DFT results

Task: estimate the DD-r2SCANH with spin-orbit coupling result for CsRu(CN)3 (P4bm).
Answer: excess of the least direct gap over the band gap by DD-r2SCANH 0.00 eV

Q: What does DD-r2SCANH with spin-orbit coupling give for tetragonal CuGaAl4Se8 (P-42m)?
A: The excess of the least direct gap over the band gap by DD-r2SCANH is 0.15 eV.

Task: estimate the DD-r2SCANH result for tetragonal Be4Si2CN4 (I-4m2).
Answer: excess of the least direct gap over the band gap by DD-r2SCANH 0.15 eV

Task: estimate the DD-r2SCANH with spin-orbit coupling result for rhombohedral CaTi2SnO6 (R3).
Answer: excess of the least direct gap over the band gap by DD-r2SCANH 0.14 eV

Q: What does DD-r2SCANH with spin-orbit coupling give for tetragonal VSbO4 (vanadium antimonate) (I41/a)?
A: The excess of the least direct gap over the band gap by DD-r2SCANH is 0.20 eV.

Task: estimate the DD-r2SCANH with spin-orbit coupling result for antifluorite lithium telluride.
Answer: excess of the least direct gap over the band gap by DD-r2SCANH 0.91 eV

Q: What does DD-r2SCANH with spin-orbit coupling give for rhombohedral Mg2Pt3O8 (R3m)?
A: The excess of the least direct gap over the band gap by DD-r2SCANH is 0.00 eV.

Task: estimate the DD-r2SCANH with spin-orbit coupling result for PbSb2O6 (P-31m).
Answer: excess of the least direct gap over the band gap by DD-r2SCANH 0.40 eV

Q: What does DD-r2SCANH with spin-orbit coupling give for TlI2 (P21/c)?
A: The excess of the least direct gap over the band gap by DD-r2SCANH is 0.27 eV.

Task: estimate the DD-r2SCANH with spin-orbit coupling result for Zn3AsI3 (Pmm2).
Answer: excess of the least direct gap over the band gap by DD-r2SCANH 0.00 eV

Q: What does DD-r2SCANH with spin-orbit coupling give for Li2HgTe2 (Fdd2)?
A: The excess of the least direct gap over the band gap by DD-r2SCANH is 0.00 eV.

Q: What does DD-r2SCANH with spin-orbit coupling give for Zn3InPSe3 (R3m)?
A: The excess of the least direct gap over the band gap by DD-r2SCANH is 0.00 eV.

Task: estimate the DD-r2SCANH with spin-orbit coupling result for 3R-gallium selenide.
Answer: excess of the least direct gap over the band gap by DD-r2SCANH 0.00 eV

Q: What does DD-r2SCANH with spin-orbit coupling give for monoclinic CsAlSe2 (C2/c)?
A: The excess of the least direct gap over the band gap by DD-r2SCANH is 0.02 eV.

Q: What does DD-r2SCANH with spin-orbit coupling give for triclinic SiAsS (P-1)?
A: The excess of the least direct gap over the band gap by DD-r2SCANH is 0.59 eV.

Task: estimate the DD-r2SCANH with spin-orbit coupling result for tetragonal Cu2ZnO2 (I4/mmm).
Answer: excess of the least direct gap over the band gap by DD-r2SCANH 0.00 eV

Task: estimate the DD-r2SCANH with spin-orbit coupling result for cubic ordered Ga0.25Al0.75N (P-43m).
Answer: excess of the least direct gap over the band gap by DD-r2SCANH 0.00 eV

Q: What does DD-r2SCANH with spin-orbit coupling give for tetragonal Rb2PbZnS4 (I-42m)?
A: The excess of the least direct gap over the band gap by DD-r2SCANH is 0.06 eV.

Q: What does DD-r2SCANH with spin-orbit coupling give for Ba(IO3)2·H2O (C2/c)?
A: The excess of the least direct gap over the band gap by DD-r2SCANH is 0.08 eV.

Task: estimate the DD-r2SCANH with spin-orbit coupling result for orthorhombic CaAl2Se4 (Cccm).
Answer: excess of the least direct gap over the band gap by DD-r2SCANH 0.17 eV

Q: What does DD-r2SCANH with spin-orbit coupling give for Cs2ZnSF2 (Pnma)?
A: The excess of the least direct gap over the band gap by DD-r2SCANH is 0.25 eV.

Task: estimate the DD-r2SCANH result for cubic Be4B6O12S (I-43m).
Answer: excess of the least direct gap over the band gap by DD-r2SCANH 0.00 eV

Task: estimate the DD-r2SCANH with spin-orbit coupling result for trigonal La2HgO4 (P-3m1).
Answer: excess of the least direct gap over the band gap by DD-r2SCANH 0.30 eV

Task: estimate the DD-r2SCANH with spin-orbit coupling result for trigonal CsAsTeO6 (P312).
Answer: excess of the least direct gap over the band gap by DD-r2SCANH 0.32 eV